Task: estimate the r2SCAN+rVV10 result for Ga4Se3S (P63mc).
Answer: effective mass of holes in the a–b plane 1.9 m0 and effective mass of holes in the c direction 0.17 m0

Task: estimate the r2SCAN+rVV10 result for NaHg2OsO4 (I-4m2).
Answer: effective mass of holes in the a–b plane 12 m0

Q: What does r2SCAN+U give for MnSnF4 (I41md)?
A: The effective mass of holes in the a–b plane is 3.5 m0 and the effective mass of holes in the c direction is 18 m0.

Task: estimate the r2SCAN result for KLiGeO3 (Cmcm).
Answer: effective mass of holes in the c direction 1.3 m0, hole eff. mass (b direction) 5.7 m0 and mh* (∥ a) 9.1 m0

Task: estimate the r2SCAN+rVV10 result for SbF3 (Ama2).
Answer: hole eff. mass (b direction) 2.3 m0, effective mass of holes in the c direction 2.3 m0 and mh* (∥ a) 4.0 m0

Task: estimate the r2SCAN+rVV10 result for Cs2PoO3 (P321).
Answer: effective mass of holes in the a–b plane 7.2 m0 and effective mass of holes in the c direction 2.3 m0

Q: What does r2SCAN give for CsN3O4 (Pca21)?
A: The effective mass of holes in the c direction is 14 m0.

Task: estimate the r2SCAN+rVV10 result for C8H5NO (P21/c).
Answer: hole eff. mass (b direction) 5.0 m0, hole effective mass at 26° from the normal to the bc plane 8.2 m0 and effective mass of holes at an angle of 7° to [10−1] 23 m0